With r2SCAN meta-GGA, we obtain for Y8Te in P-62m, No. 189 a logarithmic derivative of the magnetic moment with respect to volume of 1.44 and a hydrostatic bulk modulus of 44.6 GPa.
With r2SCAN meta-GGA, we obtain for Fe5Ni4 in I4/mmm a shear modulus of 60.5 GPa, a modulus of elasticity in tension of 164 GPa, a Poisson coefficient of 0.36, a mass density of 8.38 g/cm3, a hydrostatic bulk modulus of 191 GPa and an A^U of 2.9.
With r2SCAN+U, we obtain for Li5Fe5Si7O24 in P1 an energy above the convex hull of 88 meV per atom and a mass density of 2.65 g/cm3.
With r2SCAN meta-GGA, we obtain for AgSiBO4 in I-4, No. 82 an average electron effective mass of 0.52 m0.
Calculations on YScO2 in R-3m, No. 166 with r2SCAN meta-GGA yield a nearest-neighbour Sc–O distance of 2.01 Å and a nearest-neighbour Y–O distance of 2.30 Å.
Calculations on TlMgUCl6 in P-31c, No. 163 with r2SCAN+U yield a saturation magnetisation μ_0M_s of 0.12 T.
Calculations on TiNbAlC in P-6m2, No. 187 with r2SCAN meta-GGA yield a Ti-site V_zz of 1.85 ×10²¹ V/m², a η_Q(Ti) of 0.00, a size of the Ti NMR quadrupolar coupling C_Q of 11.1 MHz, a Ti NQR frequency ν_NQR (highest line) of 2.37 MHz, a Nb-site V_zz of 4.68 ×10²¹ V/m² and a η_Q(Nb) of 0.00.
With r2SCAN meta-GGA, we obtain for CsLi3(NO3)4 in R32, No. 155 an average net Bader charge per Cs atom of 0.91 e, an average net Bader charge per Li atom of 0.93 e, an average net Bader charge per N atom of 0.89 e and an average net Bader charge per O atom of -0.61 e.